r²SCAN+rVV10 predicts that HNEt2 adsorbed on bare NiSi(010), in the setting Pnma, whose b is the shortest axis (coverage 0.89 per nm², intact) (remark: the thin slab distorts; the surface is metastable, as it has a lower form) has a length of the shortest adsorbate-to-surface N-Si bond of 1.96 Å, a maximum adsorption-induced C–N bond length change of 0.046 Å, a maximum adsorption-induced C–H bond length change of -0.014 Å and a maximum adsorption-induced N–H bond length change of 0.014 Å.